{"compound": "Ba₆MnNb₄O₁₈", "space_group": "R3̄m", "method": "r2SCAN", "shear modulus of elasticity [GPa]": 68, "modulus of elasticity in tension [GPa]": 174}
{"compound": "YCuMg3S5", "space_group": "Cmcm", "method": "r2SCAN", "shear modulus of elasticity [GPa]": 29, "modulus of elasticity in tension [GPa]": 78}